Crystal	Symmetry	Case	Functional	Remark	Surface energy [J/m²]
ordered GaSb0.25P0.75(211) surface	I-42m	-	r2SCAN+rVV10	-	0.97
TaGa3Sr3Si2O14(10-10) surface	P321	-	DFT (r2SCAN)	-	1.13
Ag2CdGeTeSe3	P1	(100) surface	r2SCAN+rVV10	-	0.40
Zn5Pd5Y2(011) surface	Pmmm	-	DFT (r2SCAN)	-	1.37
ZnPtGe(110) surface	F-43m	-	DFT (r2SCAN)	-	1.05
HfSe	P-6m2	(11-22) surface	r2SCAN+rVV10	-	1.82
CaBiTaO5	Pbca	(021) surface	DFT (r2SCAN)	-	0.73
Hg2Ge2As3P	C2	(201) surface	r2SCAN+rVV10	-	0.63
ZnSc2N(10-11) surface	P63/mmc	-	DFT (r2SCAN)	-	1.27
Bi12Ir4Sr(310) surface	Im-3	-	r2SCAN+rVV10	-	0.94
Cu6Ge(0001) surface	R-3	-	DFT (r2SCAN)	-	1.28
GaIr2Sm2(101) surface	Immm	-	DFT (r2SCAN)	-	1.34
VMnCuO4(100) surface	Cmcm	-	DFT (r2SCAN)	-	0.60
Pt3Sb	I4/mmm	(105) surface	DFT (r2SCAN)	-	1.02
MgSnP2	I-42d	(102) surface	DFT (r2SCAN)	-	0.82
HgAgBr3(100) surface	Cmc21	-	r2SCAN+D4	-	0.20
Zn3Pt2Gd(11-21) surface	P6/mmm	-	DFT (r2SCAN)	-	1.39
GaY6S5(10-1) surface	C2/m	-	r2SCAN+rVV10	-	0.90
Ta18CdGe11	C2	(20-1) surface	DFT (r2SCAN)	-	1.71
Pt4Ni3(11-20) surface	R3	-	DFT (r2SCAN)	-	1.93
pyrochlore Ru2Nd2O7(210) surface	-	-	DFT (r2SCAN)	-	1.55
CuZnZrTe3	C2/m	(001) surface	r2SCAN+rVV10	perhaps lowered by a distortion	0.34
Ga4Na3KTe6(110) surface	C2/m	-	r2SCAN+rVV10	-	0.45
CdAlBiTe	R3m	(10-14) surface	DFT (r2SCAN)	-	0.48